Simulation summary

Calculations on an O atom (bonded to 2 In and 1 Zn at 1.90 to 2.14 Å) in low-density non-crystalline InGaZnO₄ (mass density 4.75 g/cm³) (defect-free, quenched sample 1) with r2SCAN with semicore states (remark: such values missed their lab check; a learned potential made the glass) yield a C_Q (e²qQ/h) of ¹⁷O of 4.89 MHz.